First-principles data

Within HSE06-D3(BJ)//r2SCAN+rVV10, the reaction O-InMe2* + O3 → O-InMe(OOOMe)* (oxidant's insertion; following O-H* + InMe3 → O-InMe2* + CH4; the grafted In is bonded to one O and one OH of the surface) on α-cristobalite SiO2(101) with 4.9 Q3 silanols (single Si-OH) per nm² (1.63 nm² cell) (remark: not checked against measurements; one determinant describes ozone poorly) is found to have a transition-state energy (relative to the separated reactants) of -0.30 eV and a reverse barrier of 2.34 eV.

rutile TiO2 ((101) film clamped to the lattice of RuO2, space group P21/c, the ideal rutile cell's axes, single domain at 0 K and fixed strain) was studied in PBEsol (remark: the same calculation in r2SCAN+rVV10 missed its lab check; functionals disagree over twofold along one direction; undoped rutile TiO2 comes out much too soft), where its mean static permittivity equals 364, its static permittivity normal to the film equals 630, its static permittivity along a equals 370, its static permittivity along b equals 191 and its static permittivity along c equals 530.

the reaction Ti(C6H6)2(g) + 2 SiH2I2(g) → TiSi2(s) + 2 C6H6(g) + 4 HI(g) was studied in ωB97M-V with measured sublimation enthalpies and rev-vdW-DF2's formation energy of the solid (remark: this method missed its lab check), where its reaction enthalpy at 298 K equals -0.28 eV.

molybdenum (Mo) (Im-3m) (under a constant hydrostatic pressure of 4 GPa, in tension along [100], other stresses relaxed, stress and strain counted from the hydrostatic state) was studied in r2SCAN, where its shortest Mo-Mo distance (among the unstrained crystal's neighbours, at the highest stress) equals 2.78 Å and its longest Mo-Mo distance (among the unstrained crystal's neighbours, at the highest stress) equals 3.53 Å.

An O atom (bonded to 3 Ga; 3.94 Å from the defect) at interstitial H (charge -1; as H on metal; nearest metals In at 1.8 Å, Ga at 2.1 Å, In at 2.3 Å, Ga at 3.3 Å and In at 3.4 Å) in amorphous In-Ga mixed oxide with a molar In-to-Ga ratio of 1:1 was studied in r2SCAN (remark: such values missed their lab check; a learned potential made the glass; usually not the lowest form at this charge), where its quadrupole coupling C_Q of ¹⁷O equals 5.77 MHz and its field-gradient asymmetry η equals 0.40.

Within r2SCAN, La/Ta co-substituted Hf0.5Zr0.5O2 (monoclinic, P21/c) with cation fractions of 6.25% and 6.25%, respectively (stress-free, one quasi-random Hf14Zr14La2Ta2O64 cell) (remark: not checked against measurements) is found to have a mean optical permittivity of 4.73.

An O atom (neighbours Ga at 1.87 Å (which has 4 O), Ga at 1.89 Å (4 O), Ga at 2.00 Å (4 O); 2.35 Å from the defect) at an O vacancy (charge +1; the missing O was bonded to 1 Ga and 2 Zn; nearest metals Ga at 1.7 Å, Zn at 1.9 Å, Zn at 2.3 Å, Ga at 3.0 Å and Ga at 3.5 Å) in amorphous Ga-Zn mixed oxide with a molar Ga-to-Zn ratio of 1:2 was studied in LAK on r2SCAN geometries (remark: not checked against measurements; a learned potential made the glass; this form is never the stable one in HSE06), where its isotropic ¹⁷O hyperfine coupling equals -84.0 MHz, its principal ¹⁷O hyperfine value (smallest in size) equals -69.0 MHz, its principal ¹⁷O hyperfine value (middle in size) equals -69.0 MHz and its principal ¹⁷O hyperfine value (largest in size) equals -115 MHz.

the gas-phase EI fragmentation AsO2H + e⁻ → [As(O)H]⁺ (rearrangement ion) + O + 2e⁻ was studied in B2GP-PLYP-D3(BJ)//ωB97X-D3(BJ) (remark: not checked against measurements), where its thermochemical threshold energy at 0 K equals 11.77 eV.